CuPt-ordered Ga₀.₅Al₀.₅As, uniaxially strained by -1.5% along [0001] | CHGNet 0.3.0 (machine-learned potential) | total energy per atom referenced to zero strain 0.694 meV/atom | uniaxial stress (tension positive) -0.518 GPa
CdZnSn₂O₆ (R3), +3% [112̄0]/[0001] shear strain | PBE | total energy per atom referenced to zero strain 0.676 meV/atom | stress in shear 0.580 GPa
ZnGeN₂ (R3m), uniaxial [0001] strain of +2%, laterally clamped | PBE | total energy per atom referenced to zero strain 4.105 meV/atom | uniaxial stress (tension positive) 5.303 GPa
Bi₂Sb₂Se₃STe₂ (Pm), +0.75% [100]/[010] shear strain | LDA | total energy per atom referenced to zero strain 0.152 meV/atom | stress in shear 0.234 GPa
ScTaMo₂ (P2/m), (001) plane strained biaxially by +2%, remaining dimensions unchanged | PET-OMAD-S (machine-learned potential) | total energy per atom referenced to zero strain 15.31 meV/atom | average in-plane stress (σxx + σyy)/2 (tensile > 0) 6.977 GPa
Mo₂S₂SeTe (P3m1), uniaxially strained by +2% along [112̄0] | PET-MAD-S 1.6+D3(BJ) (machine-learned potential) | total energy per atom referenced to zero strain 4.211 meV/atom | uniaxial stress (tension positive) 3.333 GPa
Fe₅Pt₂Ni₄Ag (Pmm2), +2.25% [010]/[001] shear strain | EAM (force field) | total energy per atom referenced to zero strain 1.571 meV/atom | stress in shear 1.843 GPa
TaWC₂ (P4/mmm), biaxial ε∥ = +2.4%, (001) plane | r2SCAN (remark: doubtful) | total energy per atom referenced to zero strain 31.15 meV/atom
Ti₂TaVO₈ (Pmm2), +1.5% [100]/[001] shear strain | PET-OMat-S (machine-learned potential) | total energy per atom referenced to zero strain 0.067 meV/atom | stress in shear 0.490 GPa
AgCu₂Ge (Pm), uniaxially strained by -1.5% along [010] | r2SCAN (remark: doubtful) | total energy per atom referenced to zero strain 0.706 meV/atom
ordered Si₀.₅Ge₀.₅ (Cm), uniaxially strained by -3% along [100] | LDA | total energy per atom referenced to zero strain 8.619 meV/atom | uniaxial stress (tension positive) -4.317 GPa
Ru4Ge3Si (R3), +1% biaxial strain in the (11-20) plane | PBE | total energy per atom referenced to zero strain 2.698 meV/atom | average in-plane stress (σxx + σyy)/2 (tensile > 0) 3.346 GPa